1. Zr₂CoNi (space group P2₁/m), at 8 GPa: r2SCAN mean atomic volume 15.5 A^3/atom
2. V2Pt3Ir3 (space group P-6m2): r2SCAN density of states within about 0.2 eV of the Fermi energy 0.788 states/eV per atom
3. MgAg2GeTe4 (space group I-42m): PBEsol (remark: without LO-TO splitting) maximum zone-center phonon frequency (no LO-TO splitting) 243 1/cm
4. NbHf₂SiC₄ (space group P3m1): MACE-MPA-0 (machine-learned potential) formation enthalpy -0.09 eV per atom
5. Ta2NbHfN4 (space group Pmm2): HSEsol density of states within about 0.2 eV of the Fermi energy 0.340 states/eV per atom
6. Cd3SSe2 (space group Cc): r2SCAN theoretical energy gap 1.18 eV
7. VFe₃ (space group I4/mmm): PBEsol (remark: doubtful) net spin moment 1.30 μB per atom
8. geikielite (MgTiO₃), -1.2% uniaxial strain along [1-100]: HSE06 theoretical energy gap 5.32 eV [experimental value: unstrained MgTiO3 (geikielite, R-3): band gap 3.7 eV]